{"formula": "MgRhIn2(001) surface", "sg": "Cmcm", "case": "thickness t = 8.4 Å", "xc": "DFT-r2SCAN", "mean NN distance [Å]": 2.697, "z_max − z_min of the slab's atomic positions [Å]": 7.266, "smallest interatomic separation [Å]": 2.621}
{"formula": "Hf3CrAl2C2", "sg": "P3m1", "xc": "PBEsol+DMFT", "largest local d moment surviving at long times in the paramagnet [μ_B]": 1.109, "largest instantaneous d-electron local moment [μ_B]": 2.283}
{"formula": "NaMg2InSe4", "sg": "I-42m", "xc": "PET-MAD-S 1.6 (machine-learned potential)", "mean atomic volume [Å³/atom]": 28.3}
{"formula": "TaPtS2Se2", "sg": "Cm", "case": "2D sheet, 1 layer thick", "xc": "DFT (LDA)", "density of states N(E) averaged over approximately EF ± 0.2 eV [states/eV per atom]": 0.654}
{"formula": "CaZn4Si3", "sg": "P4/mmm", "case": "V_Zn^{0} defect, 32-atom host supercell", "xc": "HSE03", "density of states N(E) averaged over approximately EF ± 0.4 eV [states/eV per atom]": 0.197}
{"formula": "SnGeIn4Se8", "sg": "R3m", "case": "V_In^{0} defect (6-fold site), 28-atom host supercell", "xc": "mBEEF", "density of states N(E) averaged over approximately EF ± 0.4 eV [states/eV per atom]": 0.207}
{"formula": "SrPdIn2Ga2", "sg": "Cmc2_1", "xc": "BLYP", "remark": "doubtful: it includes the strain energy of another functional's geometry", "ΔHf [eV atom⁻¹]": -0.37}
{"formula": "antifluorite Li2S", "sg": "Fm-3m", "case": "(110) surface, 12.0 Å film", "xc": "WC", "E_vac − E_VBM [eV]": 5.36}
{"formula": "ZrF4", "sg": "Ccce", "case": "2D sheet, 3L", "xc": "HSE06+D3", "cleavage energy [J m⁻²]": 0.21}
{"formula": "CdIn2O4", "sg": "I41/amd", "case": "Cu substituting for Cd, 1 in 4", "xc": "PBEsol+SOC", "total magnetization of the cell [μ_B]": 0.993, "largest atomic spin magnetic moment [μ_B]": 0.581, "highest atom-resolved orbital moment mL in absolute value [μ_B]": 0.188}
{"formula": "Hf2NbSe2Te4", "sg": "P3m1", "xc": "HSE06+D3(BJ)", "density of states N(E) averaged over approximately EF ± 0.4 eV [states/eV per atom]": 0.286}
{"formula": "HfPt7", "sg": "C2/m", "case": "neutral N interstitial, 32-atom cell, Pt-rich", "xc": "r2SCAN+D3(BJ)+SOC", "remark": "doubtful: it includes the strain energy of another functional's geometry", "E_form [eV]": 2.62}
{"formula": "TeSe3O8", "sg": "C2", "xc": "MACE-MPA-0 (machine-learned potential)", "highest Γ-point phonon frequency of the simulation cell [cm^-1]": 759.5}
{"formula": "CoNi2Cu", "sg": "P4/mmm", "case": "Ni_Co^{0} defect, 32-atom supercell, elemental reference states", "xc": "SOGGA", "remark": "doubtful: it includes the strain energy of another functional's geometry", "E_form [eV]": 0.05}
{"formula": "MgNi5AsP", "sg": "C2/c", "xc": "PET-OMat-S (machine-learned potential)", "shear modulus (VRH average) [GPa]": 46.54, "Hill Young's modulus EH [GPa]": 125.7, "highest Γ-point phonon frequency of the simulation cell [cm^-1]": 423.7, "MgNi5P2–MgNi5As2 mixing energy (Immm endmembers as reference) [meV atom⁻¹]": 5.626, "Poisson's ratio (Hill)": 0.351, "aggregate compressional wave velocity VP [km s⁻¹]": 5.460}
{"formula": "Ti2GaGe3(110) surface", "sg": "Amm2", "case": "thickness t = 7.7 Å", "xc": "DFT-r2SCAN", "mean NN distance [Å]": 2.569, "z_max − z_min of the slab's atomic positions [Å]": 6.811, "smallest interatomic separation [Å]": 2.477}
{"formula": "LaY2Li2Ag", "sg": "I4mm", "xc": "DFT-r2SCAN", "density ρ [g/cm^3]": 4.646, "mean NN distance [Å]": 3.180, "lattice parameter a [Å]": 5.224, "lattice constant c [Å]": 22.97, "average distance from Ag to its 13 nearest neighbors [Å]": 3.382, "average distance from Li to its 13 nearest neighbors [Å]": 3.422}
{"formula": "Mn2FeNi", "sg": "I-4m2", "case": "W_Mn defect (site 1 of 2), 1 out of 16", "xc": "DFT-r2SCAN", "ΔE_sub [eV]": 0.09}
{"formula": "MoCoP", "sg": "Pnma", "xc": "DFT (LDA)", "remark": "doubtful: it includes the strain energy of another functional's geometry", "ΔHf [eV atom⁻¹]": -0.68}
{"formula": "ScNbB3(001) surface", "sg": "Cmcm", "case": "thickness t = 9.3 Å", "xc": "DFT-PBEsol", "E_surf [J m⁻²]": 3.50}
{"formula": "CuCoNiO4", "sg": "Imma", "case": "V_Cu^{0} defect, 28-atom host supercell", "xc": "DFT-r2SCAN", "total magnetization of the cell [μ_B]": 1, "largest atomic spin magnetic moment [μ_B]": 0.582}
{"formula": "γ-TiAl", "sg": "P4/mmm", "case": "Mo_Al defect, 1 out of 16", "xc": "DFT-PBEsol", "density of states N(E) averaged over approximately EF ± 0.4 eV [states/eV per atom]": 0.867}
{"formula": "CrAuF6", "sg": "R-3", "case": "V_Au^{0} defect, 32-atom host supercell", "xc": "DFT-HSE06", "theoretical largest energy gap near the Fermi level [eV]": 1.835, "theoretical E_LUMO − E_HOMO [eV]": 1.835, "total magnetization of the cell [μ_B]": 3, "largest atomic spin magnetic moment [μ_B]": 2.437}
{"formula": "Ti3Nb2Ru5(110) surface", "sg": "P4/mmm", "case": "thickness t = 6.5 Å", "xc": "DFT-r2SCAN", "E_vac − EF [eV]": 4.58}